First-principles data

We ran r2SCAN meta-GGA on the (211) surface of Ca₂Pd₂Bi in P4/mbm (remark: perhaps lowered by a distortion) and found that its surface energy γ is 0.68 J m⁻².
When the (001) surface of digold trisulfide in Fdd2 is calculated with r²SCAN+rVV10, the surface energy γ is 0.23 J m⁻².
When the (111) surface of NaSr₂AlP₃ in C2/m is calculated with r²SCAN+rVV10, the surface energy γ is 0.83 J m⁻².
When the (110) surface of Ga₄GeAs₂Te in I4̄2m is calculated with r²SCAN+rVV10, the surface energy γ is 0.77 J m⁻².
We ran r²SCAN+rVV10 on the (010) surface of HfSb in Cmcm and found that its surface energy γ is 1.13 J m⁻².
We ran r2SCAN meta-GGA on the (012) surface of ZnAlAsSe in Pmm2 (remark: may be polar) and found that its surface energy γ is 0.77 J m⁻².
When the (001) surface of Cu₂CdSnSeS₃ in Cm is calculated with r2SCAN meta-GGA (remark: may be polar), the surface energy γ is 0.91 J m⁻².
We ran r²SCAN+rVV10 on the (211) surface of Zr₂Zn in I4/mmm and found that its surface energy γ is 2.09 J m⁻².